Computed values

* La5Ge3 [P63/mcm], compare: mixture: PBEsol against the same mixture relaxed again energy above the competing phase assemblage at the GGA-PBEsol level 30 meV per atom
* PdSn [Pnma], compare: mixture: PBEsol against the same mixture relaxed again energy above the competing phase assemblage at the GGA-PBEsol level -40 meV per atom
* La₂N₃H₃ [C2/m], compare: mixture: PBEsol against the same mixture relaxed again energy above the competing phase assemblage at the GGA-PBEsol level -14 meV per atom
* TaAu2 [I4/mmm], compare: mixture: PBEsol against the same mixture relaxed again energy above the competing phase assemblage at the GGA-PBEsol level -6 meV per atom
* Ba₃Nb₈HO₁₃ [Cmmm], compare: mixture: PBEsol against the same mixture relaxed again energy above the competing phase assemblage at the GGA-PBEsol level 25 meV per atom
* SrB₁₂O₁₉ [Pmn2₁], compare: mixture: PBEsol against the same mixture relaxed again energy above the competing phase assemblage at the GGA-PBEsol level -11 meV per atom
* La₅Ag₂Sb [I4/mcm], compare: mixture: PBEsol against the same mixture relaxed again energy above the competing phase assemblage at the GGA-PBEsol level 32 meV per atom
* NaRh₅P₃ [P4/nmm], compare: mixture: PBEsol against the same mixture relaxed again energy above the competing phase assemblage at the GGA-PBEsol level 28 meV per atom
* GaTiV₂N₂ [P6₃/mmc], compare: mixture: PBEsol against the same mixture relaxed again energy above the competing phase assemblage at the GGA-PBEsol level -21 meV per atom
* PbCu₁₅Zn₈GaSn₇S₃₂ [P1], compare: mixture: PBEsol against the same mixture relaxed again energy above the competing phase assemblage at the GGA-PBEsol level 27 meV per atom
* Cs₂PtGe₂ [P-1], compare: mixture: PBEsol against the same mixture relaxed again energy above the competing phase assemblage at the GGA-PBEsol level 89 meV per atom
* PbHfO3 [Pbam], compare: mixture: PBEsol against the same mixture relaxed again energy above the competing phase assemblage at the GGA-PBEsol level 13 meV per atom